| Compound | Space group | Functional | Calculated VBM–CBM gap [eV] |
|---|---|---|---|
| Cd4BeTe5 | Imm2 | an optimally tuned hybrid with spin-orbit coupling | 1.9 |
| V$_{10}$Au$_{2}$Al$_{6}$C$_{5}$ | R$\bar{3}$m | DFT-r2SCAN | 0.0 |